formula, space group, method, shortest Li nearest-neighbour distance [angstrom], first-shell Li bond distance (max.) [angstrom]
Li2PbGeS3Se, Cm, r2SCAN meta-GGA, 2.432, 2.583